Simulation summary

P-4m2 AlGaAs2(100) [zincblende (110)] on P-4m2 InGaP2(112) [zincblende (110)], fit 3 by r2SCAN+rVV10 (remark: not checked against measurements) → valence band offset ΔE_v (positive if lower in InGaP2) 0.10 eV, conduction band offset ΔE_c (positive if lower in InGaP2) 0.09 eV